Calculated properties

formula  case  method  remark  quadrupole coupling C_Q of ¹⁷O [MHz]
low-density a-InGaZnO4 (ρ = 5.53 g/cm³)  O atom (bonded to 1 Ga and 2 Zn; 3.58 Å from the defect) at interstitial H (charge +1; as a hydroxyl; nearest metals Zn at 2.5 Å, Zn at 2.5 Å, In at 2.8 Å, Zn at 3.4 Å and In at 3.5 Å)  HSE06 on r2SCAN geometries  such values missed their lab check; a learned potential made the glass  5.55